Computed values

Calculations on V₃S₂ (space group R32, #155) with PET-OMat-S (machine-learned potential) yield an enthalpy of formation of -0.47 eV per atom.